Calculated properties

Q: What does r2SCAN ΔSCF give for interstitial H in diamond cubic Si in Fd-3m (charge +1, atom: Si with 1 H at 1.59 Å and 3 Si at 2.34 Å, 1.6 Å from the defect) (remark: such values missed their lab check; one k-point can split like atoms by about 0.3 eV; the frozen core may make Si's shifts 10 to 20% too large; less sure, as charge may have moved towards the hole)?
A: The final-state relaxation contribution to the Si 2p BE shift from the perfect-lattice value is -0.04 eV.